{"formula": "AlTaO4 (aluminum tantalate)", "sg": "C2/m, no. 12", "case": "-2.4% biaxial strain parallel to (001)", "xc": "DFT (PBEsol)", "hole effective mass (harmonic mean over directions) [m_0]": 2.442, "average in-plane stress (σxx + σyy)/2 (tensile > 0) [GPa]": -10.50}
{"formula": "YInN2", "sg": "P-4m2, no. 115", "xc": "DFT (r2SCAN)", "hole effective mass (harmonic mean over directions) [m_0]": 0.975}
{"formula": "GeSn3S5Se3", "sg": "Pm, no. 6", "case": "+1.6% (001) biaxial strain, out-of-plane dimension fixed", "xc": "DFT (r2SCAN)", "remark": "doubtful: the k-points may have missed a band edge, or a crossing of bands", "hole effective mass (harmonic mean over directions) [m_0]": 0.724}
{"formula": "MgCdZn4O6", "sg": "Cm, no. 8", "xc": "RPBE", "hole effective mass (harmonic mean over directions) [m_0]": 0.595}
{"formula": "Sc2LuAlO6", "sg": "P-6m2", "case": "at 16 GPa", "xc": "DFT (PBE)", "hole effective mass (harmonic mean over directions) [m_0]": 1.605}
{"formula": "Zn2SnGeO6", "sg": "C2/m, no. 12", "xc": "DFT (PBE)", "remark": "doubtful", "hole effective mass (harmonic mean over directions) [m_0]": 1.471}
{"formula": "TiO2(B)", "sg": "C2/m", "case": "+1.2% uniaxial strain along [010]", "experimental value": "unstrained TiO2 (anatase, I41/amd): hole mass 0.8 m_e", "xc": "DFT (LDA)", "hole effective mass (harmonic mean over directions) [m_0]": 3.635, "strain-induced change in total energy [meV/atom]": 1.370, "uniaxial tensile stress (negative in compression) [GPa]": 3.205}
{"formula": "Nb2SnO6", "sg": "P-3m1, no. 164", "case": "under an applied pressure of 4 GPa", "xc": "GLLB-SC", "hole effective mass (harmonic mean over directions) [m_0]": 1.616}
{"formula": "natrite (sodium carbonate)", "case": "+2% biaxial strain parallel to (010)", "xc": "DFT (PBE)", "remark": "doubtful", "hole effective mass (harmonic mean over directions) [m_0]": 3.073}
{"formula": "NaScF4 (sodium scandium tetrafluoride)", "sg": "R-3m, no. 166", "xc": "DFT (r2SCAN)", "remark": "doubtful", "hole effective mass (harmonic mean over directions) [m_0]": 2.694}
{"formula": "Sn3S5Se", "sg": "P3m1, no. 156", "case": "uniaxial [11-20] strain of -1%", "xc": "PBE+D3(BJ)", "hole effective mass (harmonic mean over directions) [m_0]": 0.500, "strain-induced change in total energy [meV/atom]": 0.829, "uniaxial tensile stress (negative in compression) [GPa]": -1.136}
{"formula": "NaLiAsPN4", "sg": "I-4, no. 82", "case": "uniaxial [001] strain of -1.5%", "xc": "DFT (PBEsol)", "remark": "doubtful", "hole effective mass (harmonic mean over directions) [m_0]": 1.311}